monoclinic BaF₇MoZn [P2₁/c] / r2SCAN+U / electron effective mass for density of states calculations 0.60 mₑ / effective density of states in the conduction band at 300 K 1.2e+19 cm^-3 / E(next same-spin CB) − E(lowest CB) 0.48 eV / hole density-of-states effective mass 32 mₑ / effective DOS N_v (T = 300 K) 4.6e+21 cm^-3 / energy offset ΔE to the next same-spin valence band 0.00 eV
Sr2AgO2F2 [I4/mmm] / r2SCAN meta-GGA / mean atoms-in-molecules (AIM) basin volume for Ag 18.9 Å3 / mean atoms-in-molecules (AIM) basin volume for Sr 16.3 Å3 / mean atoms-in-molecules (AIM) basin volume for O 13.2 Å3 / mean atoms-in-molecules (AIM) basin volume for F 15.4 Å3
orthorhombic AgCsRb₂S₂ [Pnnm] / r2SCAN+rVV10 / electron effective mass 0.50 mₑ
CrV2O5 [Cc] / HSE06 hybrid DFT / theoretical smallest valence-to-conduction band separation at the same k-point 1.82 eV
monoclinic CdCl₅CsPb [C2/c] / r2SCAN+rVV10 / occupied Cd 4d band center relative to the valence band maximum -7.39 eV / number of electrons in occupied 3p states per Cl atom 5.6 / occupied Cl 3p band center relative to the valence band maximum -1.91 eV
monoclinic As₂BeNaZn [C2/m] / r2SCAN meta-GGA / principal EFG component V_zz at the Na site 0.81 ×10²¹ V/m² / η of the EFG at Na 0.24 / Na quadrupolar coupling constant C_Q (absolute value) 2.05 MHz / highest zero-field quadrupole resonance frequency of the Na nuclei 1.03 MHz / principal EFG component V_zz at the Be site -0.108 ×10²¹ V/m² / η of the EFG at Be 0.61
Ni3GeP [Cm] / r2SCAN meta-GGA / reflectivity at 450 nm 46 % / reflectivity at 550 nm 53 % / reflectivity at 633 nm 57 % / reflectivity at 650 nm 57 %
orthorhombic C₈H₇BrN₄ [Pca2₁] / r2SCAN+rVV10 shifted to the HSE06 gap / energy at which direct absorption first reaches 1 per micrometre 4.45 eV / theoretical offset of the absorption onset above the band gap 0.00 eV / energy at which direct absorption first reaches 10 per micrometre 4.50 eV / direct absorption coefficient at 589 nm 0.00 per μm / ideal solar conversion efficiency of a 0.5 micron thick PV cell without phonon-assisted absorption 0.0 %
tetragonal Ni₂PdZn₃ [P4/mmm] / r2SCAN meta-GGA / formation energy from the elements -0.35 eV atom⁻¹
rhombohedral Ba₂Li₂O₆Pt [R3̄m] / HSE06 hybrid DFT / largest unsigned sphere-projected magnetic moment among platinum sites 0.67 Bohr magnetons / largest unsigned sphere-projected magnetic moment among oxygen sites 0.16 Bohr magnetons
tetragonal AgMg₂Zn [P4/mmm] / r2SCAN meta-GGA / D(E_F) 0.26 per eV per atom
triclinic C₂₀H₃₂CoN₆O₁₂ [P1̄] / HSE06 hybrid DFT / theoretical E_g 2.71 eV
orthorhombic B₄Fe₂Mo [Immm] / r2SCAN meta-GGA / imaginary part of the interband dielectric function at 0.5 eV 62 / imaginary part of the interband dielectric function at 0.75 eV 38 / imaginary part of the interband dielectric function at 1 eV 35 / imaginary part of the interband dielectric function at 1.25 eV 29 / imaginary part of the interband dielectric function at 1.5 eV 25 / imaginary part of the interband dielectric function at 2 eV 25
Ni5Rh2Cu2 [C2/m] / r2SCAN meta-GGA / principal EFG component V_zz at the Rh site -1.85 ×10²¹ V/m² / η of the EFG at Rh 0.46 / principal EFG component V_zz at the Cu site 0.86 ×10²¹ V/m² / η of the EFG at Cu 0.34 / Cu quadrupolar coupling constant C_Q (absolute value) 4.55 MHz / highest zero-field quadrupole resonance frequency of the Cu nuclei 2.32 MHz
hexagonal As₂BNi₆ [P6̄2m] / r2SCAN meta-GGA / compression modulus 201 GPa
tetragonal AlNi₂SbZr₂ [I4̄2d] / r2SCAN meta-GGA / electron effective mass for density of states calculations 1.4 mₑ / effective density of states in the conduction band at 300 K 4.2e+19 cm^-3 / energy separation to the next conduction band 0.00 eV / hole effective mass 1.7 mₑ / hole density-of-states effective mass 4.4 mₑ / effective DOS N_v (T = 300 K) 2.3e+20 cm^-3
monoclinic Np₂Te₆Tl₃Y [C2/m] / r2SCAN+rVV10 / volume 35.2 Å^3/atom
Ag2HgAuCl6 [P1] / r2SCAN+rVV10 / shortest Hg–Cl distance 2.38 Å / shortest Au–Cl distance 2.42 Å / shortest Ag–Cl distance 2.58 Å
TbRh2Si2 [I4/mmm] / r2SCAN meta-GGA / CIE 1976 lightness 79 / CIELAB a* (+ red, − green) -5 / color parameter b* 13 / C* 14
Ca2GaTaO6 [P21/c] / r2SCAN meta-GGA / stiffness matrix element C44 119 GPa / stiffness matrix element C55 103 GPa / stiffness matrix element C66 85.5 GPa / stiffness matrix element C15 5.2 GPa / stiffness matrix element C25 2.3 GPa / stiffness matrix element C35 -3.0 GPa
La2Y3Se4 [Immm] / r2SCAN+rVV10 / D(E_F) 0.58 per eV per atom
orthorhombic Au₄Ca₂Zn₃ [Cmce] / r2SCAN meta-GGA / formation energy from the elements -0.58 eV atom⁻¹
tetragonal BPd₂Pt₄Y₂ [I4/mmm] / r2SCAN meta-GGA / mean atoms-in-molecules (AIM) charge on Y 1.84 e / mean atoms-in-molecules (AIM) charge on Pd -0.39 e / mean atoms-in-molecules (AIM) charge on Pt -0.81 e / mean atoms-in-molecules (AIM) charge on B 0.35 e
cubic BaH₆KMn [F4̄3m] / r2SCAN meta-GGA / volume 14.0 Å^3/atom